{"compound": "amorphous 4:2:3 indium-gallium-zinc oxide", "system": "Ga atom (neighbours O at 1.82, 1.91 and 1.95 Å; H at 1.57 Å; nearest metal Zn at 2.97 Å; 1.57 Å from the defect) at an O vacancy holding one H (charge -1; as H on metal; the missing O was bonded to 1 In, 1 Ga and 1 Zn; nearest metals Zn at 1.8 Å, In at 1.8 Å, In at 2.8 Å, In at 2.9 Å and Ga at 3.1 Å)", "method": "r²SCAN", "remark": "such values missed their lab check; a learned potential made the glass; metals trap two of the electrons, and in HSE06 such forms are almost never as stable as charge +1", "quadrupole coupling C_Q of ⁷¹Ga [MHz]": -24.5, "field-gradient asymmetry η": 0.80}
{"compound": "the gas-phase ion-pair formation e⁻ + B(GeH3)Cl2 → B(GeH3)Cl⁺ + Cl⁻ + e⁻", "method": "PBE0-D3(BJ)//ωB97X-D3(BJ)", "remark": "not checked against measurements", "thermochemical threshold energy at 0 K [eV]": 8.45}
{"compound": "N on O's site in amorphous In-Ga-Zn oxide (In:Ga:Zn = 3:2:1)", "system": "at an O site originally bonded to Ga at 1.98 Å, Ga at 2.11 Å, In at 2.12 Å, In at 2.19 Å", "method": "DD-PBE0", "remark": "a learned potential made the glass; not checked against measurements, and a related check on crystals missed; a single hole may be bound too weakly; one site in one model", "effective correlation energy U [eV]": 0.11}
{"compound": "the gas-phase ion-pair formation e⁻ + PbF4 → PbF3⁺ + F⁻ + e⁻", "method": "PBE0-D3(BJ)//ωB97X-D3(BJ)", "remark": "not checked against measurements", "thermochemical threshold energy at 0 K [eV]": 10.58}
{"compound": "Ge", "space_group": "Fd-3m", "system": "under a constant hydrostatic pressure of 4 GPa, in tension along [100], other stresses relaxed, stress and strain counted from the hydrostatic state", "method": "r²SCAN", "remark": "on a coarse k-mesh that may miss the band edges", "band gap (at r2SCAN's highest stress) [eV]": 0.00}
{"compound": "Zr(NMe2)4 adsorbed on Si(110), with one H on each top Si atom", "system": "molecular adsorbate, areal density 0.80 nm⁻²", "method": "r2SCAN+rVV10", "net Bader charge on the adsorbate [e]": 0.01, "vacuum level shift on adsorption [eV]": -0.13}
{"compound": "acid dissociation [Ru(NO₃)(H₂O)₅]²⁺ ⇌ [Ru(NO₃)(OH)(H₂O)₄]⁺ + H⁺ in water", "system": "ligand, in any protonation state: nitrate", "method": "ωB97M-V/C-PCM//B3LYP-D4 with no outer waters and a literature proton hydration energy", "remark": "the same calculation in ωB97M-V/SMD missed its lab check; a structure keeps a stray imaginary mode", "pKa at 25 °C": -9.9}
{"compound": "bare, unpassivated (100) TiN", "system": "surface N atom (bonded to 5 Ti, and to Si of the adsorbate; level with the adsorbate-free surface's top heavy atom; one of 2 alike) beside reacted trisilylamine (rearranged), adsorbate coverage of 0.86 per nm²", "method": "r2SCAN on r2SCAN+rVV10 geometries", "remark": "other products may be lower", "Bader charge of N (ground state) [e]": -1.92, "Bader charge of N (with the core hole, counting its charge) [e]": -1.57, "range of the initial-state N 1s shifts over the like atoms (highest less lowest) [eV]": 0.29}
{"compound": "H-transfer step from adsorbed H₂O to the Ir(111) surface, H₂O* → OH* + H*", "method": "harmonic transition-state theory on r2SCAN+rVV10//rev-vdW-DF2", "remark": "the same calculation in rev-vdW-DF2 missed its lab check on barriers", "log10 of the forward rate constant in s⁻¹ (200 °C)": 4.5, "log10 of the forward rate constant in s⁻¹ (300 °C)": 5.7, "log10 of the forward rate constant in s⁻¹ (400 °C)": 6.6, "log10 of the backward rate constant in s⁻¹ (300 °C, per site at unit coverages)": 7.5, "log10 of the reaction probability per collision from the gas (300 °C)": -3.6}
{"compound": "hcp Ru(0001) / ~10 Å melt-quenched Ta₂ON / hcp Ru(0001) junction", "system": "3 small samples averaged, order bottom to top, close-packed directions aligned", "method": "r2SCAN + Landauer transport", "remark": "this method missed its lab check on sharp joins of pure metals; a learned potential made the glass", "specific resistance [fΩ m²]": 7.19}
{"compound": "β-Ga2O3", "space_group": "C2/m", "system": "Mg on Ga's site, on the Ga site with 6 O neighbours at a mean 2.00 Å, net spin 2 μB at charge +1 and 1 μB at charge 0, in a metastable form at charge 0", "method": "DD-r2SCAN", "remark": "the carrier changes its orbital on the way; from an extrapolated curve; such barriers missed their lab check, and real ones can be far lower", "classical capture barrier from the configuration-coordinate curves (electron capture at charge +1) [eV]": 1.46, "Marcus capture barrier (electron capture at charge +1) [eV]": 1.90}
{"compound": "amorphous In-Ga-Zn oxide (In:Ga:Zn = 3:1:2)", "system": "O atom (neighbours Zn at 1.94 Å (which has 3 O), Zn at 1.97 Å (4 O), Zn at 1.99 Å (4 O), Zn at 2.00 Å (4 O); 3.18 Å from the defect) at an O vacancy (charge 0; the missing O was bonded to 1 In, 1 Ga and 2 Zn; nearest metals Ga at 1.8 Å, Zn at 1.9 Å, Zn at 2.4 Å, In at 2.5 Å and In at 3.4 Å)", "method": "r²SCAN", "remark": "not checked against measurements; a learned potential made the glass; with the core hole its sign may differ", "initial-state O 1s binding-energy shift (relative to its element's mean in the defect-free film) [eV]": 0.27, "initial-state O 1s binding-energy shift (relative to the same atom without the defect) [eV]": 0.28}
{"compound": "F⁻-assisted Si–O hydrolysis step in the aqueous etching of SiO₂ (modeled by the Si(OH)₃-OSi(OH)₃ cluster)", "system": "associative attack at 1 molar etchant, with 3 more water molecules included explicitly", "method": "ωB97M-V/SMD//B3LYP-D4", "remark": "this method missed its lab check", "Gibbs energy barrier at 25 °C (largest rise from the reactants or any minimum reached first) [kJ/mol]": 64.7, "log10 of the Eyring rate per bond in s⁻¹ (25 °C, 1 mol/L of etchant)": 1.5, "log10 of the second-order Eyring rate constant per bond in L mol⁻¹ s⁻¹ (25 °C, dilute limit)": 2.6}
{"compound": "Cl-covered Pt(111) at a coverage of 15.0 Cl atoms/nm², starting from the clean surface", "system": "removal of one surface atom as PtCl2(g), in-plane supercell area: 0.80 nm2", "method": "r2SCAN+rVV10", "remark": "not checked against measurements; a rebuilt layer, which a real surface needn't reach; an upper bound", "removal energy (at the easiest site found, with any ligands taken from the surface) [eV]": 2.74}
{"compound": "reaction intermediate of CrO₂Cl₂ + BH₃ → CrH(O)₂Cl + BH₂Cl (ligand exchange, gas phase)", "system": "S = 0, new bonds formed and old bonds not yet broken", "method": "r2SCAN-D4//ωB97X-D3(BJ)", "remark": "not checked against measurements", "enthalpy at 298 K relative to the separated reactants [kJ/mol]": -46.4}
{"compound": "initially bare bixbyite In2O3(111), after replacing 0.6 O per nm² by S", "system": "in-plane supercell area: 1.78 nm2", "method": "r2SCAN+rVV10", "shift of the vacuum level from the unmodified surface (against the potential deep in the slab) [eV]": 0.15}